Sr2Ag2SeSF2 (P4mm) was studied in r²SCAN+rVV10, where its crystallographic density Dx equals 5.86 g/cm3, its ΔE vs. competing phases equals 1 meV atom⁻¹ and its atomisation energy per atom equals 4.51 eV atom⁻¹.

Sr9In2As6Te3 (Aem2) was studied in r²SCAN+rVV10, where its crystallographic density Dx equals 4.75 g/cm3, its ΔE vs. competing phases equals 42 meV atom⁻¹ and its atomisation energy per atom equals 3.85 eV atom⁻¹.

Within r2SCAN meta-GGA, ZrZnSi (Pnma) is found to have a crystallographic density Dx of 6.28 g/cm3, a ΔE vs. competing phases of 32 meV atom⁻¹, an atomisation energy per atom of 4.56 eV atom⁻¹ and a total density of states (TDOS) at EF of 0.15 per eV per atom.

RbKTl2Te4 (I422) was studied in r²SCAN+rVV10, where its crystallographic density Dx equals 6.12 g/cm3, its ΔE vs. competing phases equals 7 meV atom⁻¹ and its atomisation energy per atom equals 2.72 eV atom⁻¹.

Na2In3Sn2B4N4 (P-6m2) was studied in DFT (PBEsol), where its crystallographic density Dx equals 4.06 g/cm3, its ΔE vs. competing phases equals 109 meV atom⁻¹ and its total density of states (TDOS) at EF equals 0.20 per eV per atom.

NiAlO2 (C2/m) was studied in r2SCAN meta-GGA, where its crystallographic density Dx equals 5.00 g/cm3, its ΔE vs. competing phases equals 131 meV atom⁻¹ and its atomisation energy per atom equals 5.72 eV atom⁻¹.

ordered Sr0.5Ca0.5O2 (C2) was studied in r2SCAN meta-GGA, where its crystallographic density Dx equals 3.94 g/cm3, its ΔE vs. competing phases equals 12 meV atom⁻¹ and its atomisation energy per atom equals 4.66 eV atom⁻¹.

Within r2SCAN meta-GGA, YIr2O6 (P-31m) is found to have a crystallographic density Dx of 8.43 g/cm3, a ΔE vs. competing phases of 70 meV atom⁻¹ and an atomisation energy per atom of 5.59 eV atom⁻¹.